r2SCAN+SOC gives the (110) surface of TiNbCN (I41md) (9.2 Å film) (remark: doubtful: it includes the strain energy of another functional's geometry) a surface energy of 3.02 J m-2.